First-principles data

Cu_i in calcium zirconium oxide Ca2Zr3O8 (C2/m, no. 12) was studied in r2SCAN, where its ΔV_rel(Cu_i) equals 4.9 Å3 and its M_tot(host cell + one Cu atom) − M_tot(host cell) equals 0.00 μB.

Within HSE06, the cesium zinc fluoride CsZnF4 (C2/c, no. 15) is found to have a calculated lowest direct bandgap of 1.85 eV.

Within r2SCAN+rVV10, Sc3SbSe2 (C2/c, no. 15) is found to have an average volume per atom of 22 Å³ per atom.

Within HSE06 (on a learned potential's structures, which DFT didn't relax again where its forces were small, with any size correction from that potential's own relaxations, and in HSE06's lattice), pyroxene-type BiGaO3 is found to have an E_m (Cu_i, lowest-barrier path, HSE06) of 0.366 eV.

the strontium yttrium ruthenium oxide Sr2YRuO6 (P21/c, no. 14) was studied in HSE06, where its calculated E_gap equals 2.4 eV.

the praseodymium manganese silicide PrMnSi2 (Cmcm, no. 63) was studied in r2SCAN, where its bulk elastic modulus equals 83 GPa.

ordered CoGe0.0625Si0.9375 (Fm-3m, no. 225) was studied in r2SCAN, where its density equals 7.01 g/cm3, its decomposition energy (negative if stable) equals 164 meV/atom, its E_coh equals 4.96 eV/atom and its density of states at the Fermi energy equals 0.23 per eV per atom.

Within r2SCAN, the magnesium mercury ruthenium sulfide Mg8Hg3RuS12 (P1, no. 1) is found to have an average volume per atom of 23 Å³ per atom.

CaGeI4 (C2/m, no. 12) was studied in r2SCAN+rVV10, where its bulk elastic modulus equals 16 GPa.

ordered In0.0625Ga1.9375O3(01-1) surface (P1, no. 1) was studied in r2SCAN, where its E_surf equals 1.4 J/m2.

majindeite (Mg2Mo3O8) was studied in r2SCAN, where its bulk elastic modulus equals 180 GPa.

Within RPBE, a (010)-oriented surface of thorium iridium boride Th2Ir5B4 (Fmmm, no. 69) is found to have a N adsorption energy (RPBE) of -1.37 eV.